Crystal  Symmetry  Functional  Bulk modulus [GPa]
LiBa2CuP2  P-6m2  PBEsol  54